Calculated properties

Ni5In (space group P6/mmm); r²SCAN; largest atomic moment: 0.60 μB; magnetisation: 0.35 T; size of the spin polarisation at Fermi level: 59 %; lead of parallel spins over the best other order: 18 meV per magnetic atom
(1 2 2)-oriented PdAg4Au7 surface (space group P-1); r²SCAN; surface energy: 0.94 J/m²